With PBEsol, we obtain for the (110) surface plane of Ca2CoPd2Si in No. 12 (no spin) a WF of 2.78 eV. Calculations on Cr2MnGe in No. 225 with r²SCAN yield a maximum local magnetic moment of 3.48 Bohr magnetons, a magnetisation μ0M of 0.22 T, a magnitude of the spin polarisation of the Fermi-level density of states of 92 % and an energy of the lowest non-ferromagnetic order relative to the ferromagnetic state of -244 meV per magnetic atom. Calculations on ThCoC in No. 131 with r²SCAN (remark: not an altermagnet) yield a spin polarisation of the current along its most favourable direction of 0.00 %, a largest altermagnetic splitting between spin-up and spin-down bands of 0.00 eV and an average AM spin splitting of 0.000 eV. Calculations on CaTi2Te5 in No. 13 with r²SCAN yield an E_form of -1.04 eV/atom. With r²SCAN, we obtain for Li7Nb12O24 in No. 2 a compression modulus of 124 GPa. With r²SCAN, we obtain for the (01-11) surface plane of PbHg2F6 in No. 150 a surface energy per unit area of 0.34 J/m2. Calculations on Y2RuO6 in No. 15 with r²SCAN yield a volume of 12.6 A^3/atom. Calculations on YFeSi in No. 62 with r²SCAN yield a shear modulus of 55 GPa and a Young's modulus of 138 GPa. Calculations on ErH2Cl in No. 164 (no spin) with r2SCAN+rVV10 yield a volume of 13.8 A^3/atom. Calculations on rock-salt RbF in Fm-3m with r²SCAN yield a mass per unit volume of 3.88 g/cm^3, an energy above the convex hull of competing phases of -527 meV atom⁻¹ and a cohesive energy (E_coh) of 3.68 eV/atom. As measured, it has a density of 3.8665 g/cm³ (NaCl structure) and a cohesive energy of 3.55 eV per atom. With r2SCAN+U, we obtain for infinite-layer SrFeO2 in No. 123 a compression modulus of 116 GPa. With PBEsol, we obtain for Nb3Mn3GeSiB in No. 174 a volume of 12.8 A^3/atom.